Calculated properties

1. non-crystalline In–Ga–Zn oxide with [In]:[Ga]:[Zn] = 1:3:2, Ga atom (bonded to 4 O; 3.48 Å from the defect) at interstitial H (charge -1; as H on metal; nearest metals In at 1.8 Å, Zn at 2.0 Å, In at 2.8 Å, Ga at 2.9 Å and Zn at 3.2 Å): LAK on r2SCAN geometries (remark: such values missed their lab check; a learned potential made the glass; usually not the lowest form at this charge) nuclear quadrupole coupling constant C_Q of ⁷¹Ga -10.5 MHz
2. Si-substituted Pca2₁ Hf₀.₅Zr₀.₅O₂, 3.12% of cation sites, stress-free boundary conditions, one quasirandom Zr₁₆Hf₁₅SiO₆₄ simulation cell, whole-cell polarization switching that swaps polar and spacer layers: r2SCAN+rVV10 (remark: not checked against measurements) E_reversed − E_initial (dopants fixed in place) 2.7 meV per formula unit, Psp (half the switching charge along c) 50.2 μC/cm²
3. amorphous indium-zinc oxide (5:1 In:Zn), In atom (bonded to 6 O; 2.54 Å from the defect) (the higher in coupling of 2 such) at interstitial H (charge +1; as a hydroxyl; nearest metals Zn at 2.2 Å, In at 2.5 Å, In at 2.5 Å, Zn at 2.7 Å and In at 2.8 Å): LAK on r2SCAN geometries (remark: such values missed their lab check, which had only other elements; a learned potential made the glass) ¹¹⁵In quadrupolar coupling constant C_Q 166 MHz
4. Si(100)-(2×1), with one OH and one H on each dimer, and every OH on the same side of the row, band of the skeletal bend at N bonded to two C and Hf (mixed with the skeletal bend at Hf bonded to three N and O; 2 modes per cell) at the reacting site after the step O-H* + Hf(NEtMe)4 → O-Hf(NEtMe)3* + HNEtMe, 1.2 nm² cell: rev-vdW-DF2 (remark: not checked against measurements; the product may have lower forms) absolute IR intensity A per cell (E-field perpendicular to the surface) 12 km/mol